Calculated properties

baddeleyite-type HfO2, N–Cu defect pair (N_O–Cu_i), charge -1, spin 1/2, on the O site with 4 Hf at a mean 2.20 Å, about C1 symmetry, nucleus: Cu with 3 O at 1.97 to 2.24 Å, 1 N at 2.11 Å and 6 Hf at 2.63 to 2.82 Å, part of the defect and with the most spin / r2SCAN on HSE06 geometries (remark: this charge is never the stable one) / spin density integrated over the atom's Voronoi cell: 0.266 electrons
4H-SiC (No. 186), Hg at the Si position (HgSi), 4H polytype, charge -1, spin 1/2, on the hexagonal site of Si, about C1 symmetry, nucleus: C with 4 Si at 1.87 to 1.89 Å, 6.41 Å from the atom with the most spin / r2SCAN on HSE06 geometries / spin density integrated over the atom's Voronoi cell: 0.055 electrons